Calculated properties

We ran DFT (LDA) on LaPdAuAg(11-20) (R3m) (11.5 Å film) and found that its work function is 4.1 eV.
When VNiGa(11-20) (P6<sub>3</sub>/mmc) (6.2 Å film) is calculated with DFT-PBEsol, the work function is 5.1 eV.
We ran DFT-PBEsol on CaPdAuGa<sub>2</sub>(100) (P4/nmm) (8.4 Å film) and found that its work function is 3.9 eV.
When Pt<sub>4</sub>CuGa(100) (C2/m) (11.0 Å film) is calculated with hybrid DFT (HSE06), the work function is 5.6 eV.
When La<sub>3</sub>Cu<sub>4</sub>P<sub>4</sub>O<sub>2</sub>(101) (I4/mmm) (3.9 Å film) is calculated with DFT (r2SCAN) (remark: doubtful), the work function is 4.4 eV.
When Pd<sub>3</sub>Cu(0001) (P6<sub>3</sub>/mmc) (11.1 Å film) is calculated with hybrid DFT (HSE06), the work function is 5.2 eV.
When MgLaPd(10-10) (P-62m) (19.8 Å film) is calculated with HISS, the work function is 2.7 eV.
We ran DFT-PBEsol on the (001) surface of Pd4Cu3Sn2 (C2/m) (15.9 Å film) and found that its work function is 4.5 eV.
We ran hybrid DFT (HSE06) on a (110) surface slab of YMnAu<sub>4</sub> (about 8 Å thick) and found that its work function is 4.0 eV.
We ran HSEsol on Zr<sub>4</sub>C<sub>2</sub>TeSe(11-20) (P-6m2) (5.2 Å film) and found that its work function is 3.7 eV.
When Y<sub>2</sub>N(11-20) (R-3m) (8.7 Å film) is calculated with DFT-PBEsol, the work function is 3.1 eV.
When a (100) surface slab of YTe<sub>2</sub> (about 11 Å thick, with Se for the outermost Te) is calculated with hybrid DFT (HSE06), the work function is 6.0 eV.
When Mg<sub>2</sub>AuAg(110) (Fm-3m) (13.9 Å film) is calculated with DFT (r2SCAN), the work function is 4.1 eV.
When PrAgSb<sub>2</sub>(100) (P4/nmm) (4.3 Å film) is calculated with MS-PBEl, the work function is 4.0 eV.
When LaScAl<sub>2</sub>(110) (P4/mmm) (10.0 Å film) is calculated with DFT (LDA), the work function is 3.2 eV.
When the (001) surface of Pd2Ni (I4/mmm) (16.3 Å film) is calculated with hybrid DFT (HSE06) (remark: doubtful: the cells may be in different spin or electronic states, so their differences needn't come from the stated change), the work function is 4.9 eV.
We ran DFT-PBEsol on UPt<sub>2</sub>Sn(11-20) (P6<sub>3</sub>/mmc) (8.3 Å film) and found that its work function is 4.0 eV.
When neutral V<sub>S</sub> in a sheet of Ni<sub>2</sub>Se<sub>3</sub>S (36-atom cell) is calculated with rMS-RPBEl (remark: doubtful), the work function is 5.1 eV.
When the (001) surface of AgCu (Cmmm) (6.9 Å film) is calculated with DFT (r2SCAN), the work function is 4.1 eV.
When NiAs-type IrSb(11-20) (6.0 Å film) is calculated with DFT (r2SCAN), the work function is 4.9 eV.
We ran DFT (r2SCAN) on V<sub>6</sub>Fe<sub>7</sub>(10-11) (R-3m) (7.8 Å film) (remark: doubtful) and found that its work function is 4.0 eV.
When TiW(110) (Cmme) (6.4 Å film) is calculated with DFT (r2SCAN), the work function is 3.8 eV.
We ran DFT (r2SCAN) on Ru<sub>5</sub>Pt<sub>4</sub>(100) (I4/mmm) (8.1 Å film) and found that its work function is 4.6 eV.
When TiTa<sub>2</sub>Nb<sub>2</sub>(100) (C2/m) (13.4 Å film) is calculated with DFT (LDA), the work function is 3.6 eV.
When the (100) surface of La3PtTe2 (I4/mmm) (6.7 Å film) is calculated with hybrid DFT (HSE06), the work function is 2.9 eV.
When CoIn<sub>2</sub>(101) (I4/mcm) (10.5 Å film) is calculated with hybrid DFT (HSE06), the work function is 4.3 eV.
We ran vdW-DF-C09 on the (001) surface of V11Ir (Immm) (18.7 Å film) and found that its work function is 4.5 eV.
We ran optB86b-vdW on Ta<sub>4</sub>Mo<sub>3</sub>(100) (C2/m) (10.1 Å film) and found that its work function is 4.3 eV.
When Mn<sub>3</sub>Sn(0001) (P6<sub>3</sub>/mmc) (4.2 Å film) is calculated with DFT (LDA), the work function is 4.6 eV.
We ran DFT (r2SCAN) on Sc<sub>5</sub>Sb<sub>4</sub>Te(001) (I4/m) (11.6 Å film) and found that its work function is 3.9 eV.
When the (101) surface of La2Cu2Ga (P4/mbm) (7.0 Å film) is calculated with WC, the work function is 2.4 eV.
When Hf<sub>2</sub>AlN MAX phase(11-20) (P6<sub>3</sub>/mmc) (7.9 Å film) is calculated with HSEsol, the work function is 3.3 eV.